DFT results

the first intermediate in the aqueous cleavage of the Ge-O bond of Ge(OH)F2-OSiH3 (a cluster model of SiGe's oxide) by HF2⁻, 3 further explicit waters, etchant at 1 mol/L, associative path; at this point: adduct; B3LYP-D4/C-PCM; d(Ge–O) for the bond to the leaving group 1.800 Å
the first transition state in the aqueous cleavage of the Ge-O bond of GeH(SiH3)2-OH (a cluster model of SiGe) by H3PO4, 3 further explicit waters, etchant at 1 mol/L, associative path; at this point: Ge-O forms and H transfer; B3LYP-D4/C-PCM; d(Ge–O) for the bond to the leaving group 1.963 Å; imaginary frequency magnitude 386 1/cm; d(Ge–O) of the forming bond 2.472 Å; ∠(incoming group···central atom–leaving group) 172 degrees
transition state in the aqueous cleavage of the Ge-O bond of Ge(GeH3)2(OH)-OGeH3 (a cluster model of germanium's native oxide) by HF with H3O⁺, 3 further explicit waters, etchant at 1 mol/L, its parts already together, direct path with no adduct; at this point: Ge-F forms, Ge-O breaks and 3 H transfers; B3LYP-D4/C-PCM; d(Ge–O) for the bond to the leaving group 2.036 Å; imaginary frequency magnitude 158 1/cm; d(Ge–F) of the forming bond 2.345 Å; ∠(incoming group···central atom–leaving group) 176 degrees
first intermediate in the aqueous cleavage of the Ge-O bond of Ge(OH)3-OSiH3 (a cluster model of SiGe's oxide) by HF, 1 further explicit water, etchant at 1 mol/L, associative path; at this point: adduct; B3LYP-D4/C-PCM (remark: a structure keeps a stray imaginary mode); d(Ge–O) for the bond to the leaving group 1.780 Å; germanium–fluorine distance in the new bond 1.842 Å; ∠(new ligand–central atom–leaving group) 94 degrees
aqueous hydrolysis intermediate for Ge-O bond scission in the SiGe model cluster GeH₂(SiH₃)-OH by H2O, 3 further explicit waters, in pure water, associative path; at this point: adduct; B3LYP-D4/C-PCM; d(Ge–O) for the bond to the leaving group 2.160 Å
first intermediate in the aqueous cleavage of the Ge-O bond of Ge(GeH3)(OH)2-OGeH3 (a cluster model of germanium's native oxide) by HF with H3O⁺, 3 further explicit waters, etchant at 1 mol/L, its parts already together, associative path; at this point: adduct; B3LYP-D4/C-PCM; d(Ge–O) for the bond to the leaving group 2.079 Å; germanium–fluorine distance in the new bond 1.878 Å; ∠(new ligand–central atom–leaving group) 170 degrees
third transition state in the aqueous cleavage of the Ge-O bond of GeF3-OSi(OH)3 (a cluster model of a silicate of Ge) by HCl, 3 further explicit waters, etchant at 1 mol/L, its parts already together, associative path; at this point: H transfer; B3LYP-D4/C-PCM; d(Ge–O) for the bond to the leaving group 1.958 Å; imaginary frequency magnitude 397 1/cm
third intermediate in the aqueous cleavage of the Ge-O bond of Ge(OH)F2-OSiH3 (a cluster model of SiGe's oxide) by HF with H3O⁺, 3 further explicit waters, etchant at 1 mol/L, its parts already together, associative path; at this point: adduct; B3LYP-D4/C-PCM; d(Ge–O) for the bond to the leaving group 1.988 Å